Simulation summary

With r2SCAN+D4, we obtain for elemental fluorine (F) [R-3m] (under 8 GPa) an effective mass of electrons of 1.20 m0.
Calculations on CoGaO3 [P63/mmc] with r2SCAN yield an effective mass of electrons of 2.04 m0.